According to r²SCAN, MgZn(TeO3)2 in C2/c, monoclinic has an electron DOS effective mass of 2.3 m_0, an effective conduction band density of states (300 K) of 8.6e+19 cm⁻³, a CB1–CB2 separation of 0.00 eV, a hole effective mass m_p* of 2.2 m_0, a m*_DOS,h of 4.2 m_0 and a N_v at 300 K of 2.2e+20 cm⁻³.
According to r2SCAN+rVV10, Cs2InP in Amm2, orthorhombic has an electron DOS effective mass of 2.1 m_0, an effective conduction band density of states (300 K) of 7.5e+19 cm⁻³, a CB1–CB2 separation of 1.03 eV, a hole effective mass m_p* of 1.9 m_0, a m*_DOS,h of 4.3 m_0 and a N_v at 300 K of 2.2e+20 cm⁻³.